Calculated properties

Q: What does MACE-MPA-0 (machine-learned potential) give for Co3Ni in R-3m, No. 166 (-1.5% biaxial strain in the (0001) plane)?
A: The strain energy is 7.259 meV atom⁻¹ and the direction-averaged in-plane stress σip (positive for tension) is -7.409 GPa.

Q: What does PET-OMAD-S (machine-learned potential) give for an atomically thin sheet of WReSeS3 (+2% uniaxial strain along a shortest lattice vector)?
A: The strain energy is 3.116 meV atom⁻¹ and the σ2D (uniaxial, tensile positive) is 1.774 N/m.

Q: What does PET-OMat-S (machine-learned potential) give for AlB2-type TiB2 in P6/mmm (+3.6% uniaxial strain along [11-20], other dimensions held)?
A: The strain energy is 20.32 meV atom⁻¹ and the uniaxial normal stress (compression negative) is 20.49 GPa.

Task: estimate the DFT-PBEsol result for BaSe2Mo2O11 in Cmc2_1, No. 36 (+0.75% biaxial strain in the (010) plane).
Answer: strain energy 0.437 meV atom⁻¹ and direction-averaged in-plane stress σip (positive for tension) 0.766 GPa

Task: estimate the SevenNet-l3i5 (machine-learned potential) result for Ga4AlN2As3 in R3m, No. 160 (+2% uniaxial strain along [1-100], other dimensions held).
Answer: strain energy 2.137 meV atom⁻¹ and uniaxial normal stress (compression negative) 1.722 GPa

Q: What does DFT-HSE06 give for AsTe in Fm-3m, No. 225 (+1.2% shear strain between [001] and [110]) (remark: doubtful: the k-mesh, or the interpolation on it, may be too coarse)?
A: The strain energy is 0.029 meV atom⁻¹ and the shear stress τ is 0.112 GPa.

Task: estimate the PET-MAD-S 1.6 (machine-learned potential) result for wurtzite zinc selenide (+3% uniaxial strain along [11-20], other dimensions held).
Answer: strain energy 6.058 meV atom⁻¹ and uniaxial normal stress (compression negative) 2.820 GPa

Q: What does DFT-r2SCAN give for α-bismuth (+1.5% shear strain between [1-100] and [11-20])?
A: The strain energy is 0.470 meV atom⁻¹ and the shear stress τ is 0.299 GPa.

Q: What does SevenNet-0 (machine-learned potential) give for Ni2Ag2In5Bi in P3m1, No. 156 (+1.5% biaxial strain in the (0001) plane)?
A: The strain energy is 2.227 meV atom⁻¹ and the direction-averaged in-plane stress σip (positive for tension) is 1.089 GPa.

Q: What does DFT-r2SCAN give for Sr4Ti3O10 in I4/mmm (+3% shear strain between [110] and [001])?
A: The strain energy is 3.231 meV atom⁻¹ and the shear stress τ is 2.721 GPa.

Q: What does HSE03 give for θ-tantalum nitride in P-6m2, No. 187 (-3.6% biaxial strain in the (10-10) plane, other dimensions held)?
A: The strain energy is 90.87 meV atom⁻¹ and the direction-averaged in-plane stress σip (positive for tension) is -41.20 GPa.

Task: estimate the DFT-PBEsol result for indium disilicate in C2/m, No. 12 (+0.8% uniaxial strain along [001]).
Answer: strain energy 0.301 meV atom⁻¹ and uniaxial normal stress (compression negative) 1.159 GPa